Calculated properties

| Compound | Symmetry | Case | Method | Remark | Result |
|---|---|---|---|---|---|
| hexagonal La2O3 | - | Y-Zr pair (YLa–ZrLa), net charge +1, at the O lattice position having 4 La atoms 2.37 to 2.45 Å away | r2SCAN meta-GGA | - | Bader charge of La (mean over 2 atoms 3.6 Å from the defect's centre) 2.09 e; Bader charge of La (mean over 2 atoms 4.3 Å from the defect's centre) 2.09 e; Bader charge of O (one atom 4.5 Å from the defect's centre) -1.37 e; Bader charge of O (mean over 2 atoms 5.4 Å from the defect's centre) -1.39 e; Bader charge of O (one atom 6.3 Å from the defect's centre) -1.37 e |
| hexagonal Re | P63/mmc | substitutional La (LaRe) | r2SCAN meta-GGA | - | Bader charge of La 0.77 e; magnetic moment of La 0 μB; relaxation volume 11.1 Å³; shortest La-Re distance 2.87 Å |
| an extra La atom in amorphous TaC | - | relaxed from the largest voids, mean over sites | r2SCAN meta-GGA | a learned potential made the glass | Bader charge of La (at the easiest hop's saddle) 1.28 e; Bader volume of La (at the easiest hop's saddle) 18.8 Å³; magnetic moment of La (at the easiest hop's saddle) 0 μB; distance from La to its nearest atom (at the easiest hop's saddle) 2.40 Å |
| an extra La atom in amorphous Ni50Zr50 | - | relaxed from the largest voids, mean over sites | r2SCAN meta-GGA | a learned potential made the glass | Bader charge of La (at rest) 0.75 e; Bader volume of La (at rest) 21.8 Å³; magnetic moment of La (at rest) 0 μB; distance from La to its nearest atom (at rest) 2.65 Å |
| hexagonal Os | P63/mmc | substitutional La (LaOs) | r2SCAN meta-GGA | - | Bader charge of La 1.00 e; magnetic moment of La 0 μB; relaxation volume 11.5 Å³; shortest La-Os distance 2.77 Å |
| trigonal Ta2N | P-31m | La substitutional on Ta (LaTa) | r2SCAN meta-GGA | - | Bader charge of La 1.05 e; magnetic moment of La 0 μB; relaxation volume 12.3 Å³; shortest La-N distance 2.33 Å |